DFT results

| crystal | space group | system | functional | remark | result |
|---|---|---|---|---|---|
| NbTiB4 | P6/mmm | constrained to the ZrTiB4 lattice | DFT-LDA | - | N(E) within ~0.2 eV of E_F 0.267 states/eV per atom |
| ErFe2Si2 | I4/mmm | +1% biaxial strain in the (001) plane | PBEsol+SOC | doubtful | N(E) within ~0.2 eV of E_F 1.990 states/eV per atom |
| TaMoW2 | Fm-3m | - | mBEEF | doubtful | N(E) within ~0.2 eV of E_F 0.373 states/eV per atom |
| BaLa2Se3 | P-3m1 | - | GGA-PBEsol | - | N(E) within ~0.2 eV of E_F 0.465 states/eV per atom |
| Sc2Zr2Au | I4/mmm | - | TM | - | N(E) within ~0.2 eV of E_F 1.254 states/eV per atom |
| Nb2Mo3 | R-3m | pressure: 6 GPa | TM | - | N(E) within ~0.2 eV of E_F 0.565 states/eV per atom |
| Hf3O | R-3c | - | HSE | - | N(E) within ~0.2 eV of E_F 0.204 states/eV per atom |
| CuGeP2 | I-42d | - | MS0 | - | N(E) within ~0.2 eV of E_F 0.510 states/eV per atom |
| Ta2W4Mo | R-3m | -0.8% axial strain in the [0001] direction | r²SCAN | - | N(E) within ~0.2 eV of E_F 0.376 states/eV per atom; strain-induced change in total energy 0.824 meV per atom; σ_uniaxial (tensile > 0) -2.061 GPa |
| BaCaAu2Bi2 | P-3m1 | on the lattice of BaCaAu2Sb2 | WC | - | N(E) within ~0.2 eV of E_F 0.148 states/eV per atom |
| AuPbAs | P3m1 | constrained to the AuSbAs lattice | HSE | - | N(E) within ~0.2 eV of E_F 0.397 states/eV per atom |
| SrAuCuSi2 | I-4m2 | - | r²SCAN | - | N(E) within ~0.2 eV of E_F 0.297 states/eV per atom; unscreened plasma energy averaged over polarisation directions 5.551 eV; ħω_p,ab 5.259 eV; ħω_p,c 6.094 eV; direction-averaged ρλ 13.84 10⁻¹⁶ Ω m²; resistivity–mean free path product in the basal plane 15.47 10⁻¹⁶ Ω m² |
| Ti4Co3Cu | Pmmm | +4.5% [100]/[010] shear strain | PBEsol+SOC | - | N(E) within ~0.2 eV of E_F 1.104 states/eV per atom; highest atom-resolved orbital moment m_L in absolute value 0.027 μ_B |
| Mg3Y3IrSi2 | P-62m | - | optB86b-vdW | - | N(E) within ~0.2 eV of E_F 0.499 states/eV per atom |
| LaCuZn2 | R3m | - | rSCAN | - | N(E) within ~0.2 eV of E_F 0.714 states/eV per atom; average band velocity magnitude at E_F 4.072 10⁵ m/s |
| BaMgPd2Al2 | P-3m1 | - | GGA-PBEsol | - | N(E) within ~0.2 eV of E_F 0.590 states/eV per atom |
| Ba2AgAu4Sb3 | P-4m2 | - | vdW-DF-cx | - | N(E) within ~0.2 eV of E_F 0.280 states/eV per atom |
| WC-type MoP | - | - | GGA-PBEsol | - | N(E) within ~0.2 eV of E_F 0.388 states/eV per atom; average band velocity magnitude at E_F 6.255 10⁵ m/s; unscreened plasma energy averaged over polarisation directions 5.564 eV; ħω_p,ab 5.273 eV; ħω_p,c 6.105 eV; direction-averaged ρλ 11.03 10⁻¹⁶ Ω m² |
| ZrC | P6/mmm | - | GGA-PBEsol | - | N(E) within ~0.2 eV of E_F 0.468 states/eV per atom |
| Ag4ZnCuAl2 | Cmmm | - | vdW-DF-cx | - | N(E) within ~0.2 eV of E_F 0.226 states/eV per atom |
| C5Si3 | Amm2 | - | GGA-PBEsol | - | N(E) within ~0.2 eV of E_F 0.130 states/eV per atom |
| SrPdAu4 | F-43m | - | DFT-LDA | - | N(E) within ~0.2 eV of E_F 0.209 states/eV per atom |
| MgSc2HfN4 | P2/m | +3% axial strain in the [100] direction | GGA-PBEsol | - | N(E) within ~0.2 eV of E_F 0.042 states/eV per atom; strain-induced change in total energy 11.34 meV per atom; σ_uniaxial (tensile > 0) 10.73 GPa |
| TaNbMo3 | R3m | - | OFR2 | - | N(E) within ~0.2 eV of E_F 0.523 states/eV per atom |